compound & system & theory & remark & result \\
\hline
InP (F-43m) with Cd on 1.56% of the In sites (3.1×10²⁰ cm⁻³) & periodic array of neutral dopants, at the undoped r2SCAN+rVV10 lattice & r²SCAN & the same calculation in HSE06 missed its lab check & SOC-induced change in optical effective mass (undoped host, rigid bands, same hole concentration) 14 % \\
Si$_{3}$Ge (space group P-4m2) with 12.5% of the Ge atoms replaced by Sb (1.5×10²¹ cm⁻³) & neutral dopants arranged periodically in an ordered alloy, cell fixed to the undoped r2SCAN cell & r²SCAN & the same calculation in HSE06 missed its lab check & relative change in optical effective mass due to spin-orbit coupling for the undoped host with rigid bands at the same electron density 0.0 % \\
boron-doped diamond (Fd-3m, 1.56% of C sites substituted, 2.8×10²¹ cm⁻³) & periodic neutral impurities, r2SCAN lattice of the undoped host & r²SCAN & the same calculation in HSE06 missed its lab check & SOC-induced change in optical effective mass (undoped host, rigid bands, same hole concentration) 0.0 % \\
P-substituted 4H-SiC (P63mc, 2.08% of Si atoms replaced, dopant density 1.0×10²¹ cm⁻³) & periodic array of neutral dopants, site beside 4 C (quasi-cubic), at the undoped r2SCAN lattice, site symmetry 3m & r²SCAN & the same calculation in HSE06 missed its lab check; another form is close in energy, and other methods may prefer it & relative change in optical effective mass due to spin-orbit coupling for the undoped host with rigid bands at the same electron density 0.0 % \\
2H-MoS2 (P63/mmc) with Ta on 2% of the Mo sites (3.7×10²⁰ cm⁻³) & bulk layered crystal, periodic array of neutral dopants, at the undoped r2SCAN+rVV10 lattice & r²SCAN on r²SCAN+rVV10 geometries & the same calculation in HSE06 missed its lab check & SOC-induced change in optical effective mass (undoped host, rigid bands, same hole concentration) 0.0 % \\
B-substituted 4H-SiC (P63mc, 6.25% of Si atoms replaced, dopant density 3.0×10²¹ cm⁻³) & periodic array of neutral dopants, site beside 4 C (hexagonal), at the undoped r2SCAN lattice, site symmetry 3m & r²SCAN & the same calculation in HSE06 missed its lab check; another form is close in energy, and other methods may prefer it & SOC-induced change in optical effective mass (undoped host, rigid bands, same hole concentration) 0.0 % \\
Si-substituted InP (F-43m, 3.12% Si occupancy on the In site, 6.1×10²⁰ cm⁻³) & periodically arranged neutral dopants, cell fixed to the undoped r2SCAN+rVV10 one & r²SCAN & the same calculation in HSE06 missed its lab check & relative change in optical effective mass due to spin-orbit coupling for the undoped host with rigid bands at the same electron density 1 % \\
Si:B (Fd-3m, [B] = 3.9×10²⁰ cm⁻³, 0.781% of Si sites) & periodic neutral impurities, r2SCAN lattice of the undoped host & r²SCAN & the same calculation in HSE06 missed its lab check & SOC-induced change in optical effective mass (undoped host, rigid bands, same hole concentration) 3 % \\